First-principles data

Q: What does LAK ΔSCF on r2SCAN geometries give for a Ta atom (bonded to 5 N at 1.90 to 2.42 Å; 1.9 Å from the defect's centre; in the electrode's outer plane) at an O vacancy (2.0 Å into the amorphous HfO2 from the electrode's outer plane) in a stack of sandwich of non-crystalline HfO$_{2}$ between TaN(001) slabs (oxygen content raised by 4.8 atoms per nm²) (remark: atoms' shifts narrowly missed their lab check; one small model of the interface; the stack has a lower, rebuilt form; includes a wider rearrangement of the stack; atoms move off their sites)?
A: The difference of the Ta 4f binding energy from that of gaseous TaF5 (the solid's counted from the Fermi level, and the gas's from the vacuum level) is -11.57 eV and the core-level Ta 4f binding-energy shift (relative to the mean line inside the electrode without the defect) is 0.21 eV.